Computed values

Calculations on monoclinic BaCoMnOS<sub>2</sub> (P2<sub>1</sub>/m, #11) with HSE06 yield a computed least direct gap of 3.53 eV and a density of 4.23 g/cm³.
With constrained RPA (on r2SCAN's bands without spin), we obtain for tetragonal Na<sub>5</sub>Co<sub>2</sub>S<sub>4</sub>Br (I4mm, #107) (bands: r2scan) a repulsion U in the frontier d bands by constrained RPA of 4.1 eV, a Hund's coupling J in the frontier d bands by constrained RPA of 0.43 eV, a ratio U/W of the frontier d bands by constrained RPA of 1.75 and a ratio of the cost of moving an electron between two ions to its orbitals' spread by hopping of 2.00.